{"compound": "Co_Al at the Σ3 (112)[11̄0] STGB in CsCl-type IrAl", "system": "A = 0.88 nm² per solute", "method": "RPBE", "remark": "not checked against measurements", "energy of the solute at its most stable segregation site minus that on a substitutional site in bulk IrAl [eV]": -0.13}